DFT results

InGaZnO₄ in a low-density amorphous state at 4.75 g/cm³, In atom (bonded to 5 O; to 6 O without the defect; 2.50 Å from the defect) at an O vacancy (charge 0; the missing O was bonded to 2 In and 1 Zn; nearest metals In at 1.8 Å, Zn at 2.2 Å, In at 2.5 Å, Ga at 3.3 Å and In at 3.6 Å); LAK on r2SCAN geometries (remark: such values missed their lab check, which had only other elements; a learned potential made the glass; includes a lasting rearrangement of the glass); ¹¹⁵In NQCC (C_Q): 232 MHz